Computed values

Crystal	Space group	Case	Functional	Remark	Result
PtNi2Pb	I-4m2	-	DFT (PBEsol)	-	cell volume per atom 14.5 A^3/atom
Lu3GeS2	P-3m1	-	DFT (PBEsol)	-	cell volume per atom 20.2 A^3/atom
ZrNbSi	Ima2	-	DFT (r2SCAN)	-	crystal density 6.634 g/cm³; mean nearest-neighbour (NN) spacing 2.680 angstrom; a-axis lattice constant 5.207 angstrom; lattice constant b 6.398 angstrom; unit cell dimension c 6.378 angstrom; average of the 4 shortest interatomic distances from the Nb site 2.714 angstrom
TiRhGe	P63/mmc	-	PET-OMAD-S (machine-learned potential)	-	bulk elastic modulus 177 GPa
SrTiF5	C2/c	-	DFT (r2SCAN)	doubtful	conduction-band effective mass 5.14 m_e
V2MoCo9	P-3m1	-	DFT (LDA)	doubtful: it includes the strain energy of another functional's geometry	formation energy -0.12 eV per atom
HfCoNiSi3	R3m	-0.5% equibiaxial strain in (0001)	TM	-	N(E) within ~0.2 eV of EF 0.341 states/eV per atom; strain energy Es 0.729 meV per atom; mean in-plane normal stress in the tension-positive convention -1.366 GPa
LaCuSn	P63mc	-	DFT (r2SCAN)	doubtful: this method may have relaxed the cell to another structure than the given one	elastic tensor component C33 86.56 GPa; elastic tensor component C44 45.16 GPa
BaMg3Te4	Pm-3m	-	hybrid DFT (HSE06)	doubtful: the cell and its end members may not have kept one structure	mixing energy relative to BaTe and MgTe in the Fm-3m structure 239.9 meV per atom
Pd2B	Pnnm	-	hybrid DFT (HSE06)	-	N(E) within ~0.2 eV of EF 0.210 states/eV per atom
HfTiN2O	I4mm	+1.6% equibiaxial strain in (110)	BLYP+U	-	calculated band gap Eg 1.40 eV
MgWS4	P2/c	-3% equibiaxial strain in (100)	DFT (r2SCAN)	-	a-axis lattice constant 5.905 angstrom; lattice constant b 6.956 angstrom; unit cell dimension c 5.829 angstrom; crystal density 4.667 g/cm³; mean nearest-neighbour (NN) spacing 2.312 angstrom; shortest center-to-vertex distance in the W coordination polyhedron 2.222 angstrom
ScZr2N3	P-3m1	-	RPA@r2SCAN	doubtful: it includes the strain energy of another functional's geometry	formation energy -1.94 eV per atom
TiSn2S6	C2/m	-	rVV10	-	formation energy -0.76 eV per atom
PdNiSi4	R-3m	-	DFT (LDA)	-	N(E) within ~0.2 eV of EF 0.330 states/eV per atom
ZrNbAlC	P-6m2	-	HISS	-	calculated band gap Eg 0.00 eV
pyrite-type SiN2	-	-2% [111] uniaxial strain	N12	-	strain energy Es 8.292 meV per atom; uniaxial stress (tension positive) -18.07 GPa
α-AgGaO2	R-3m	-1% [0001] uniaxial strain	DFT (r2SCAN)	-	average transverse strain 0.236 %
TiIrRhPt	Pmmm	+3% [100] uniaxial strain, lateral dimensions fixed	DFT (r2SCAN)	-	softest optical mode frequency at q = 0 (negative if unstable) 114.3 1/cm
Ge2SiC	Pmm2	+3% equibiaxial strain in (001)	sX-LDA	-	N(E) within ~0.2 eV of EF 0.180 states/eV per atom; mean Fermi speed 9.919 10⁵ m/s
Fr2WOCl5	I4mm	at p = 8 GPa	DFT (r2SCAN)	without LO-TO splitting	highest phonon wavenumber at q = 0 (without LO–TO splitting) 957 1/cm
TiCoNiAl3	I4/mmm	-	MACE-MPA-0 (machine-learned potential)	-	transverse elastic wave velocity in the polycrystal 4.022 km/s; θD from elastic constants 563.6 K
MgSc2Sn	P4/mmm	-	DFT (LDA)	-	N(E) within ~0.2 eV of EF 1.045 states/eV per atom; mean Fermi speed 2.640 10⁵ m/s
Hf2CoZnGe2	P3m1	-	DFT (PBEsol)	-	formation energy -0.53 eV per atom